Calculated properties

H2O2-induced oxidation in water of the Ga–P linkage in a Ga(OH)2(H2O)–PH2 cluster representing GaP, 2 further explicit waters, etchant at 1 mol/L, multistep oxidation by PBE0-D3(BJ)/SMD//B3LYP-D4 (remark: this method missed its lab check; the change with temperature is unreliable; the metal has fewer neighbors than in many solids, so may react far more easily than its film; the metal may hold too few waters; ωB97M-V's barriers on metals are below measured ones) => common logarithm of the transition-state theory (TST) rate per bond per second in 1 molar etchant at 80 °C 0.8
water attack on the SiN_x model cluster SiF3-N(SiH3)2 in the aqueous phase with rupture of the Si–N bond, 2 further explicit waters, in pure water, associative path by PBE0-D3(BJ)/SMD//B3LYP-D4 (remark: this method missed its lab check; the change with temperature is unreliable; ωB97M-V's Si-N barriers are far below those from measured etch rates) => log10 k (Eyring, per bond, k in s⁻¹, 80 °C, pure water) 4.2, log10 k (Eyring, per bond, k in s⁻¹, 160 °C, pure water) 4.1
reaction Al(OH)2(H2O)-NHAl(OH)2(H2O) + CH3COOH (aq, Al-N cleavage, AlN cluster model), 3 further explicit waters, etchant at 1 mol/L, a path on which the metal first binds the new group by ωB97M-V/C-PCM//B3LYP-D4 (remark: this method missed its lab check; the change with temperature is unreliable; rough, as its top isn't a saddle; the metal has fewer neighbors than in many solids, so may react far more easily than its film; the metal may hold too few waters; ωB97M-V's barriers on metals are below measured ones; forms with a further bridge, which can be much lower, were left out) => common logarithm of the transition-state theory (TST) rate per bond per second in 1 molar etchant at 80 °C 5.2
aqueous cleavage of the Si-H bond of Si(CH3)3-H (a cluster model of hydrogen-rich SiC or SiCO) by F⁻, 3 further explicit waters, etchant at 1 mol/L, associative path by DLPNO-CCSD(T)/CBS//B3LYP-D4 plus ωB97M-V/SMD solvation (remark: this method missed its lab check; the change with temperature is unreliable) => common logarithm of the transition-state theory (TST) rate per bond per second in 1 molar etchant at 80 °C -5.6